Q: What does VASP (PBE) give for F on Si(111) (remark: counted from the hydrogen-terminated face)?
A: The added surface stress is -0.382 N/m.

Measurements on Zr (β (bcc), Im-3m) find a band gap of 0 eV (metallic, no gap).
Task: estimate the r2SCAN result for bcc zirconium (no spin).
Answer: theoretical band gap 0.00 eV

Task: estimate the HSE06 result for PdS6Cl2 in P21/c.
Answer: theoretical least direct gap 3.06 eV

Q: What does r2SCAN give for Pd5TlP in P4/mmm?
A: The net magnetic moment is 0.00 μB per atom.

Task: estimate the r2SCAN+rVV10 result for the (2 0 1) face of SrPtBe in P213.
Answer: work function 3.26 eV

Q: What does r2SCAN give for SmCo2Si2 in I4/mmm?
A: The density is 7.23 g/cm³, the energy above competing phases is -85 meV/atom and the states at Fermi level is 0.47 per eV per atom.

Q: What does r2SCAN (on a learned potential's structures, which DFT didn't relax again where its forces were small, with any size correction from that potential's own relaxations) give for α-trisodium hexafluoroaluminate (ion: Na, by: vacancy, directions: 3)?
A: The migration barrier for Na by vacancies in all three directions is 0.50 eV.

Task: estimate the r2SCAN+rVV10 result for the (10-12) face of Li2SnCl6 in P-31m.
Answer: surface energy 0.17 J/m²